Computed values

Compound	Space group	Case	Theory	Remark	Result
amorphous In-Ga-Zn-O (In:Ga:Zn = 1:1:2)	-	In atom (bonded to 5 O; 2.13 Å from the defect) at an O vacancy (charge +2; the missing O was bonded to 2 In and 2 Zn; nearest metals Zn at 2.1 Å, In at 2.1 Å, In at 2.5 Å, Zn at 2.7 Å and Zn at 3.3 Å)	LAK on r2SCAN geometries	such values missed their lab check, which had only other elements; a learned potential made the glass	quadrupole coupling C_Q of ¹¹⁵In -228 MHz
Σ3 (552)‖(112)[1$\bar{1}$0] asymmetric tilt grain boundary in CsCl-type NiAl	-	-	r2SCAN + Landauer transport	this method missed its lab check on pure metals' clean boundaries; a lower structure may exist	specific resistance 0.734 fΩ m²; mean electron reflection probability (incident from the (552) grain) 43.7 %; mean electron reflection probability (incident from the (112) grain) 43.3 %; Landauer conductance per area 0.5928 ×10¹⁵ S/m²
one Au atom on unsupported monolayer 1H-MoS$_2$ with a 21.8° tilt boundary of pentagon-heptagon pairs, S-S bonded	-	where the atom settles on the sheet	r2SCAN+rVV10	the spin state depends on the k-mesh	Hirshfeld moment of Au 0.00 μB; net spin moment 3 μB
wurtzite Ga0.75Sc0.25N with In on 12.5% of the cation sites	-	stress-free, one quasi-random Ga30Sc12In6N48 cell	DFT (PBEsol)	the same calculation in HSE06 missed its lab check	calculated band gap (counting any defect levels) 2.00 eV
dititanium nitride	No. 136	interstitial tungsten diffusion	PBEsol on r2SCAN geometries	not checked against measurements	migration barrier (along [110]) 0.88 eV; migration barrier (in all three dimensions) 0.99 eV; solution energy at the highest saddle (against bulk W) 6.92 eV; energy of the true interstitial above the lowest form, where it takes a host atom's site 0.63 eV; migration barrier as a true interstitial, never resting on a host atom's site 0.35 eV
electron-impact ion-pair formation from gas-phase AlClI giving AlI⁺ and Cl⁻	-	-	B2GP-PLYP-D3(BJ)//ωB97X-D3(BJ)	not checked against measurements	thermochemical threshold energy at 0 K 8.18 eV
gaseous CrH	-	name: chromium monohydride	binary-encounter-Bethe (BEB) theory on Hartree-Fock orbitals with an ωB97M-V threshold	not checked against measurements; Hartree-Fock's electronic state may differ from DFT's	peak total electron-impact ionization cross section 4.57 Å²; electron energy at the peak of the ionization cross section 60 eV
NH$_3$ adsorbed on Mo(110) already carrying 5.3 Cl adatoms per square nanometre	-	A = 1.12 nm²	r2SCAN+rVV10//rev-vdW-DF2	the same calculation in rev-vdW-DF2 missed its lab check on clean surfaces	adsorption energy (negative if bound) -1.04 eV; change in adsorption energy from the clean surface (positive if weaker) 0.17 eV
amorphous Al$_2$O$_3$ surface with an OH density of 7.2 nm⁻²	-	MoCl5 adsorbed on a full inhibitor layer of iodoethane (bound by EtI + H* → C2H5* + HI; 4.5 per nm²), less one molecule per cell,, supercell area of 1.11 nm²	HSE06-D3(BJ)//r2SCAN+rVV10	not checked against measurements; a better pose may have been missed; one patch of a glass that a learned potential made; the slab has a lower form	molecular adsorption energy (negative if bound) -0.84 eV
SiH$_3$CH$_3$* → CH$_3$* + SiH$_3$* on Ni-terminated δ-Ni$_2$Si(100) (lattice parameters b < a < c)	-	-	rev-vdW-DF2	it probably has a faster way to split; an earlier saddle may be higher	C-Si distance in the transition state (breaking bond) 3.36 Å; magnitude of the transition state's imaginary frequency (rigid slab) 29 cm-1; net Bader charge on the adsorbate in the transition state -0.14 e; zero-point correction to the forward barrier -0.06 eV
H atom transfer from adsorbed CH$_2$C(CH$_2$)NH to the Si-terminated NiSi$_2$(111) surface, leaving CH$_2$C(CH$_2$)N*	-	-	rev-vdW-DF2	not checked against measurements	reaction energy (each species adsorbed separately) 0.43 eV
the gas-phase reaction Ni(acac)2 → Ni(acac)(CH3) + CH3C(O)CHCO	-	acac: acetylacetonate	ωB97M-V//PBE0-D3(BJ)	not checked against measurements; spin-contaminated; a ground state's spin is unsure	reaction enthalpy at 298 K 281.0 kJ/mol
S-doped InP (F-43m, 6.1×10²⁰ cm⁻³, 3.12% of P sites substituted)	-	ordered neutral dopants, r2SCAN+rVV10 lattice parameters of the pristine host, spin-orbit coupling neglected	TASK on r2SCAN geometries	not checked against measurements	band velocity relative to the undoped band's (corrected for the array's band folding, at the Fermi surface) 1.03; spectral weight kept by the unfolded band (at the Fermi surface) 96 %; share of the band on S (at the Fermi surface) 2.0 %; share of the band on the replaced atom before doping (at the Fermi surface) 1.4 %
m-hafnium(IV) oxide	-	titanium atom occupying a hafnium lattice site (Ti$_\text{Hf}$), N↑ − N↓ equivalent to 0 μB at q = 0 and 1 μB at q = -1	HISS	the host also self-traps holes; such values missed their lab check	emission width at 0 K (hole capture at charge -1) 0.59 eV
polar orthorhombic (Pca21) ZrO$_2$ with Sr on 3.12% of the cation sites and compensating vacancies on 1.56% of the O sites	-	(001) film, -1% biaxial strain, Zr$_{31}$SrO$_{63}$ SQS cell, homogeneous polarization switching via the tetragonal phase	HSE06 on r2SCAN+rVV10 geometries	not checked against measurements	switching barrier 37.0 meV per formula unit
(0001) facet of LaF$_3$	-	reaction La* + 3 F* + Hacac(g) → La vacancy + LaF2(acac)(g) + HF(g) at a top La atom (originally bonded to 9 F), cell area 1.33 nm²	ωB97M-V//r2SCAN+rVV10	r2SCAN+rVV10 missed its lab check on which materials etch	overall reaction energy per atom removed 5.96 eV
dissociation of adsorbed Cp into adsorbed cyclo[CCHCHCHCH] and an adsorbed H atom on the Si-terminated NbSi$_2$(10$\bar{1}$2) surface	-	-	harmonic transition-state theory on rev-vdW-DF2	this method missed its lab check on barriers; the surface itself rearranges	log10 of the backward rate constant in s⁻¹ (300 °C, per site at unit coverages) 1.9
the aqueous cleavage of the Si-O bond of SiF3-OSi(OH)3 (a cluster model of SiO2) by H2F3⁻	-	3 further explicit waters, etchant at 1 mol/L, associative path	ωB97M-V/SMD//B3LYP-D4	this method missed its lab check	Gibbs energy of the reactant complex relative to the separated reactants (25 °C) 2.7 kJ/mol; Gibbs energy of the first transition state relative to the separated reactants (Si-F forms, 25 °C) 11.0 kJ/mol; Gibbs energy of the first intermediate relative to the separated reactants (adduct, 25 °C) -24.7 kJ/mol; Gibbs energy of the second transition state relative to the separated reactants (Si-F forms and H transfer, 25 °C) -8.0 kJ/mol; Gibbs energy of the second intermediate relative to the separated reactants (adduct, 25 °C) -29.1 kJ/mol; Gibbs energy of the third intermediate relative to the separated reactants (adduct, 25 °C) -38.8 kJ/mol
Co substituting for Si at the coincidence interface of B20 CoSi(001) with TiN(001)	-	one antisite atom per 0.77 nm², matched at 4:9 surface cells, rotated by 0°, TiN strained by -2.4% and -2.4%	r2SCAN meta-GGA	not checked against measurements; an idealized interface, with no sites tried inside the TiN; the host has moments that may be an artifact; the interface was relaxed in a higher electronic state; may not be fully relaxed	free-surface segregation energy from a substitutional site in bulk CoSi (negative if bound) (antisite atom on the TiN fracture surface) 3.15 eV
aluminium nitride	No. 186	aluminum recoil atom, wurtzite, PKA bonded to 4 N, 192-atom supercell at 0 K, recoil direction [-0.51 0.89 -0.38 -1], 42° from the direction to a bonded neighbor, impact parameter 0.5 Å with the N atom 4.3 Å ahead, single trajectory at a PKA energy of 51.4 eV	r2SCAN molecular dynamics	-	kinetic energy of the struck atom (at 3.52 fs) 46.62 eV; kinetic energy of the struck atom (at 4.72 fs) 43.44 eV; kinetic energy of the struck atom (at 7.21 fs) 37.80 eV; kinetic energy of the struck atom (at 10.57 fs) 30.88 eV; kinetic energy of the struck atom (at 15.88 fs) 23.87 eV; kinetic energy of the struck atom (at 23.79 fs) 12.29 eV
the gas-phase dissociative electron attachment e⁻ + tfac → CH3C(O)CHCCF3 + O⁻	-	parent molecule: the neutral radical of the trifluoroacetylacetonato ligand	B2GP-PLYP-D3(BJ)//ωB97X-D3(BJ)	not checked against measurements	thermochemical threshold energy at 0 K 3.94 eV
ring opening of cyclic C6* to a C6* chain on the Rh(111) surface	-	chain-C6: a chain of bare carbon atoms, ring-C6: a ring of bare carbon atoms	harmonic transition-state theory on r2SCAN+rVV10//rev-vdW-DF2	the same calculation in rev-vdW-DF2 missed its lab check on barriers; the slab's lower magnetic state isn't used	log10 of the forward rate constant in s⁻¹ (200 °C) 1.8; log10 of the forward rate constant in s⁻¹ (300 °C) 4.0; log10 of the forward rate constant in s⁻¹ (400 °C) 5.5; log10 of the backward rate constant in s⁻¹ (300 °C) -2.1
isolated neutral Si–Rb diatomic system	-	lowest state found, φ defined by V(r) = (Z_1Z_2e²/4πε_0r)φ(r)	scalar-relativistic r2SCAN	not checked against measurements	screening function (0.2 Å apart) 0.261; screening function (0.25 Å apart) 0.202; screening function (0.3 Å apart) 0.158; screening function (0.35 Å apart) 0.126; screening function (0.4 Å apart) 0.103; screening function (0.45 Å apart) 0.0862
reduced-density amorphous InGaZnO$_4$ (ρ = 4.75 g cm⁻³)	-	O atom (bonded to 2 Ga and 1 Zn; 2.83 Å from the defect) at interstitial H (charge -1; as H on metal; nearest metals In at 1.8 Å, Ga at 2.8 Å, In at 3.1 Å, In at 3.1 Å and Zn at 3.2 Å)	HSE06 on r2SCAN geometries	such values missed their lab check; a learned potential made the glass; usually not the lowest form at this charge	quadrupole coupling C_Q of ¹⁷O 5.64 MHz
Sb on In's site in free-standing monolayer InSe	-	-	HSE06 hybrid DFT	such values missed their lab check	transition level above valence band (+2/+1) 0.33 eV; transition level below conduction band (+2/+1) 1.94 eV; transition level relative to the vacuum level (+2/+1) -6.10 eV; transition level above valence band (+1/0) 0.83 eV; transition level below conduction band (+1/0) 1.44 eV; transition level relative to the vacuum level (+1/0) -5.61 eV
N(CH$_3$)$_2$ overlayer on θ-CuAl$_2$(001) with Al termination	-	A = 1.46 nm²	RPBE//rev-vdW-DF2	not checked against measurements; the surface itself rearranges	mean formation energy per adsorbate (4.8 per nm², against CH4(g), NH3(g) and H2(g)) 2.26 eV; mean formation energy per adsorbate (5.5 per nm², against CH4(g), NH3(g) and H2(g)) 2.46 eV
F on O's site in amorphous In-Zn oxide (In:Zn = 1:2)	-	at an O site originally bonded to Zn at 1.99 Å, In at 2.17 Å, In at 2.19 Å, In at 2.35 Å	HISS	a learned potential made the glass; not checked against measurements; one site in one model	reaction energy of filling the O vacancy (negative if favourable) (from ½F2, charge 0 when empty and +1 when filled, Fermi level at the conduction band minimum) -5.48 eV; reaction energy of filling the O vacancy (negative if favourable) (from ½F2, charge +2 when empty and +1 when filled, Fermi level at the conduction band minimum) -5.01 eV
clean NiSi(010) (Pnma setting, b the shortest axis)	-	Cl atom (in Cl3OW; bonded to W, and to Ni of the surface; one of 2 alike) of reacted WOCl4 (split into Cl3OW (on Ni and Si) and Cl (on Si)), adsorbed at an areal density of 0.89/nm²	r2SCAN ΔSCF on r2SCAN+rVV10 geometries	not checked against measurements; the thin slab distorts; the surface is metastable, as it has a lower form; other products may be lower	core-level Cl 2p3/2 binding-energy shift (relative to Cl bonded to W in gaseous WOCl4, after adding the adsorbate-free surface's work function) -2.95 eV; initial-state part of the Cl 2p3/2 shift (relative to Cl bonded to W in gaseous WOCl4, after adding the adsorbate-free surface's work function) -0.57 eV; final-state (screening) part of the Cl 2p3/2 shift (relative to Cl bonded to W in gaseous WOCl4, after adding the adsorbate-free surface's work function) -2.38 eV
the gas-phase dissociative electron attachment e⁻ + InMe(O2CH) → InMe⁻ + O2CH	-	-	PBE0-D3(BJ)//ωB97X-D3(BJ)	not checked against measurements	thermochemical threshold energy at 0 K 2.68 eV
Cu2O(100) with 5.6 bridging OH per nm² (a model of copper's native oxide)	-	HfCl4 adsorbed on a full inhibitor layer of butanethiol (bound by BuSH + OH* → C4H9S* + H2O; 5.6 per nm²), 1.43 nm² cell	rev-vdW-DF2//r2SCAN+rVV10	not checked against measurements	molecular adsorption energy (negative if bound) -0.28 eV
Hf-substituted rutile TiO$_2$ (1 Hf_Ti per 8-f.u. cell)	-	fully strained (101) epi film on IrO$_2$, SG P$\bar{1}$, ideal rutile axes, single domain, 0 K, const. strain	r2SCAN+rVV10 with PBEsol's Born charges and ε∞	this method missed its lab check; for one orientation of the dopants; undoped rutile TiO2 comes out much too soft	mean static permittivity 218; static permittivity normal to the film 346; static permittivity along a 236; static permittivity along b 152; static permittivity along c 266
the gas-phase reaction SnMe2(OMe)2 → SnMe2(OMe) + OMe	-	-	ωB97M-V//PBE0-D3(BJ)	not checked against measurements	bond dissociation enthalpy at 298 K 332.8 kJ/mol; Gibbs energy of reaction at 298 K and 1 bar 281 kJ/mol; Gibbs energy of reaction at 500 K and 1 bar 244 kJ/mol; Gibbs energy of reaction at 700 K and 1 bar 207 kJ/mol